First-principles data

formula & space group & method & result \\
\hline
Ga5 Sn1 Sr5 & #187 & r2SCAN & stiffness coefficient c11 68.1 GPa; stiffness coefficient c12 25.6 GPa; stiffness coefficient c13 22.8 GPa; stiffness coefficient c33 77.6 GPa; stiffness coefficient c44 25.0 GPa \\
As2 Ti6 Zn1 & #189 & r2SCAN & product of resistivity and electron mean free path along the least favourable axis 41.5 ×10⁻¹⁶ Ω m² \\
Au2 In3 La3 & #189 & r2SCAN & electric field gradient Vzz at La 2.75 ×10²¹ V/m²; La quadrupolar asymmetry parameter ηQ 0.87; unsigned quadrupole coupling constant (QCC) of La 13.7 MHz; highest nuclear quadrupole resonance frequency of lanthanum 2.70 MHz; electric field gradient Vzz at In -9.19 ×10²¹ V/m²; In quadrupolar asymmetry parameter ηQ 0.12 \\
Cs2K3CuAs2 & P63/mmc & r2SCAN+rVV10 & V/N 36.0 A^3/atom \\
Cs1 K1 S2 Se1 Sn1 & #12 & r2SCAN+rVV10 & unsigned quadrupole coupling constant (QCC) of K 0.864 MHz; highest nuclear quadrupole resonance frequency of potassium 0.445 MHz; electric field gradient Vzz at Sn -13.6 ×10²¹ V/m²; Sn quadrupolar asymmetry parameter ηQ 0.95; electric field gradient Vzz at Se 38.6 ×10²¹ V/m²; Se quadrupolar asymmetry parameter ηQ 0.11 \\
As2 K2 Na2 Zn1 & #166 & r2SCAN+rVV10 & 3p orbital population per K atom (occupied states) 6.0; centre of gravity of the occupied K 3p states with respect to the top of the valence band -14.25 eV; 3d orbital population per Zn atom (occupied states) 9.9; centre of gravity of the occupied Zn 3d states with respect to the top of the valence band -6.74 eV; 4s orbital population per As atom (occupied states) 1.8; centre of gravity of the occupied As 4s states with respect to the top of the valence band -9.50 eV \\
Rh1 Si2 Sr1 & #11 & r2SCAN & absorption cross section per unit volume of a small sphere in water from 400 to 700 nm 16 μm²/μm³; absorption cross section per unit volume of a small sphere in water from 700 to 1350 nm 6.0 μm²/μm³ \\
InTiTaO6 & P-31c & r2SCAN & electric field gradient Vzz at In 0.153 ×10²¹ V/m²; In quadrupolar asymmetry parameter ηQ 0.00; unsigned quadrupole coupling constant (QCC) of In 2.85 MHz; highest nuclear quadrupole resonance frequency of indium 0.474 MHz; electric field gradient Vzz at Ti 1.29 ×10²¹ V/m²; Ti quadrupolar asymmetry parameter ηQ 0.00 \\